{"compound": "Zn2(OH)4·3H2O", "space_group": "C2", "method": "r2SCAN", "calculated direct band gap [eV]": 3.39}
{"compound": "KNaF2", "space_group": "Fd-3m", "method": "HSE06", "calculated direct band gap [eV]": 8.32}
{"compound": "Tl2HgF4", "space_group": "P4/mmm", "method": "HSE06", "calculated direct band gap [eV]": 3.44}
{"compound": "RbBaAlF6", "space_group": "P3m1", "method": "HSE06", "calculated direct band gap [eV]": 10.24}
{"compound": "CaGeSiO5", "space_group": "C2/c", "method": "r2SCAN", "calculated direct band gap [eV]": 4.68}
{"compound": "Lu2NiIrO6", "space_group": "P21/c", "method": "r2SCAN+U", "calculated direct band gap [eV]": 0.19}
{"compound": "RbFeF4", "space_group": "Pbcn", "method": "r2SCAN+U", "calculated direct band gap [eV]": 3.60}
{"compound": "CsCoFeSe3", "space_group": "Ama2", "method": "r2SCAN+rVV10", "calculated direct band gap [eV]": 0.65}